Calculated properties

[DFT-r2SCAN] (10-10) MgYNi2Ga2 surface (P-3m1, #164), film 14.4 angstroms in thickness: specific surface energy = 1.85 J/m²